Simulation summary

Within HSE06, V_Ga near the interface of SiO2 on the polar faces of GaN (6.0 Å inside GaN from its Ga-polar (0001) interface with SiO2 (interface 1), bonded to 4 N) (remark: one site in one model; this method missed its lab check) is found to have an a_iso (14N, atom with the most spin, q = -2) of 39.7 MHz.
Within HSE06, an O vacancy with added N near the interface of amorphous Al2O3 on amorphous InGa3Zn2O8 (5.2 Å into the amorphous Al2O3 from interface 1) (remark: one site in one model; this method missed its lab check) is found to have an a_iso (14N, atom with the most spin, q = +4) of 26.4 MHz.
Within HSE06, a Ga vacancy with added 2 H near the interface of Al2SiO5 on GaN(0001) (3.5 Å into the GaN from interface 1, the Ga face, (0001), of GaN against Al2SiO5) (remark: one site in one model; this method missed its lab check) is found to have an a_iso (14N, atom with the most spin, q = +2) of 22.1 MHz.
an O vacancy with added N near the interface of amorphous Al2O3 on ZnO(11-20) (d_int = 0.5 Å (in a-Al2O3, from interface #1)) was studied in HSE06 (remark: one site in one model; this method missed its lab check), where its a_iso (14N, atom with the most spin, q = +2) equals 36.8 MHz.
Within HSE06, N on O's site near the interface of amorphous SiO2 on amorphous InGaZnO4 (5.5 Å into the amorphous SiO2 from interface 1, at a site bonded to 2 Si) (remark: one site in one model; this method missed its lab check) is found to have an a_iso (14N, atom with the most spin, q = +2) of 40.1 MHz.